{"formula": "RbNa2As", "sg": "Pmmn", "xc": "HSE06 hybrid DFT", "calculated direct gap Eg^dir [eV]": 0.64, "calculated electronic band gap Eg with SOC included [eV]": 0.60}
{"formula": "K2Mg3S4", "sg": "P2/c", "xc": "HSE06 hybrid DFT", "calculated direct gap Eg^dir [eV]": 4.34, "calculated electronic band gap Eg with SOC included [eV]": 4.21}
{"formula": "TmYb₂B₂O₆", "sg": "C2/m, monoclinic", "xc": "HSE06 hybrid DFT", "remark": "4f levels left out", "calculated direct gap Eg^dir [eV]": 1.20}
{"formula": "NbCu₂TlS₄", "sg": "Ama2, orthorhombic", "xc": "HSE06 hybrid DFT", "calculated direct gap Eg^dir [eV]": 2.54, "calculated electronic band gap Eg with SOC included [eV]": 2.33, "calculated smallest direct gap including spin–orbit coupling (SOC) [eV]": 2.34}
{"formula": "InGaTeO6", "sg": "P-31c", "xc": "HSE06 hybrid DFT", "calculated direct gap Eg^dir [eV]": 3.57, "calculated electronic band gap Eg with SOC included [eV]": 3.40, "calculated smallest direct gap including spin–orbit coupling (SOC) [eV]": 3.57}
{"formula": "C₇H₈BBrO₃", "sg": "P1̄, triclinic", "xc": "HSE06 hybrid DFT", "calculated direct gap Eg^dir [eV]": 4.27, "calculated electronic band gap Eg with SOC included [eV]": 4.23}
{"formula": "Sr5ZnGa6S15", "sg": "Ama2", "xc": "HSE06 hybrid DFT", "calculated direct gap Eg^dir [eV]": 3.61, "calculated electronic band gap Eg with SOC included [eV]": 3.59}
{"formula": "PdLaF₇", "sg": "P2₁/c, monoclinic", "xc": "r2SCAN meta-GGA", "calculated direct gap Eg^dir [eV]": 2.58}
{"formula": "calcium magnesium tungstate", "sg": "P2₁/c, monoclinic", "xc": "HSE06 hybrid DFT", "calculated direct gap Eg^dir [eV]": 4.96, "calculated electronic band gap Eg with SOC included [eV]": 4.80, "calculated smallest direct gap including spin–orbit coupling (SOC) [eV]": 4.86}
{"formula": "Li₂U₃O₁₅P₂", "sg": "I4₁/amd, tetragonal", "xc": "r2SCAN meta-GGA", "calculated direct gap Eg^dir [eV]": 2.69, "calculated electronic band gap Eg with SOC included [eV]": 2.34}
{"formula": "MnCdCs₂Cl₆", "sg": "Fm3̄m, cubic", "xc": "HSE06 hybrid DFT", "calculated direct gap Eg^dir [eV]": 3.33}
{"formula": "BiBa₃NaO₆", "sg": "R3̄c, rhombohedral", "xc": "HSE06 hybrid DFT", "calculated direct gap Eg^dir [eV]": 3.69, "calculated electronic band gap Eg with SOC included [eV]": 3.54, "calculated smallest direct gap including spin–orbit coupling (SOC) [eV]": 3.70}